Simulation summary

PBEsol ΔSCF on r2SCAN+rVV10 geometries predicts that a surface Co atom (bonded to H and 9 Co, and to Si of the adsorbate; 0.1 Å above the adsorbate-free surface's top heavy atom; one of 6 alike) beside reacted trisilylamine (split into H8NSi3 (on Co) and H (on Co)) on bare Co(0001) (coverage 1.19 per nm²) (remark: its lab check passed, but had no case like this; other products may be lower; about the mean of a spin-split line) has a Co 2p3/2 CLS relative to the substrate component of 0.03 eV.

PBEsol ΔSCF on r2SCAN+rVV10 geometries predicts that a surface Co atom (bonded to 6 Si, and to N of the adsorbate; 0.5 Å below the adsorbate-free surface's top heavy atom; one of 2 alike) beside reacted NF3 (split into N (on Co and Si) and 3 × F (on Si)) on adsorbate-free CoSi₂(111) cut to expose an intact Si-Co-Si sandwich layer (surface coverage 0.91 nm⁻²) (remark: its lab check passed, but had no case like this; other products may be lower) has a Co 2p3/2 CLS relative to the substrate component of -0.35 eV.